| compound | system | functional | remark | result |
|---|---|---|---|---|
| amino-functionalized (001) facet of monoclinic-phase HfO2, carrying 3.8 NH2 bridges and 3.8 OH bridges per nm² | surface Hf atom (bonded to 5 O and N, and to N of the adsorbate; 1.2 Å below the adsorbate-free surface's top heavy atom) beside reacted Sn(NMe2)4 (turned into C8H25N4Sn (with H from the slab, on Hf and N)), coverage 0.95 per nm² | PBEsol ΔSCF on r2SCAN+rVV10 geometries | its lab check passed, but had no case like this; the surface is metastable, as it has a lower form; its calibration, in a metal, may not carry over; other products may be lower; less sure for a transition metal in a compound | core-level Hf 4f7/2 binding energy (from the vacuum level of the adsorbate-free surface, calibrated to one measured line) 20.33 eV |
| an extra Nb atom in amorphous W50Si20N30 | relaxed from the largest voids, mean over sites | r²SCAN | not checked against measurements; a learned potential made the glass; an estimate, as the glass settled further at some sites | solution energy (against bulk Nb) -0.60 eV |
| OH-terminated α-cristobalite SiO2(101) with 4.9 single Si-OH groups per nm² | band of the symmetric C-H stretch of CH3 bonded to C (2 modes per cell) at the reacting site after the step O-H* + Ru(EtCp)(dmpd) → O-Ru(dmpd)* + EtCpH (dmpd = 2,4-dimethylpentadienyl), 1.6 nm² cell | PBEsol | the product may have lower forms | mean length of the stretching bonds 1.104 Å |
| 6-coordinate surface site on α-AlF3(01-12) | reaction Al* + 3 F* + 2 Hacnac(g) → Al vacancy + AlF(acnac)2(g) + 2 HF(g) (acnac = 4-iminopent-2-en-2-olate) at a top Al atom (originally bonded to 6 F), 1.92 nm² cell | HSE06-D3(BJ)//r2SCAN+rVV10 | r2SCAN+rVV10 missed its lab check on which materials etch | overall reaction energy per atom removed 4.39 eV |